PbUSiO6·H2O (P21/c): calculated and measured properties

Density. Calculations give 6.47 g/cm³ with DFT (r2SCAN). In the lab it is 6.5 g/cm³ (kasolite), 6.534 g/cm³ (kasolite, single crystal, X-ray density) and 6.46 g/cm³ (kasolite).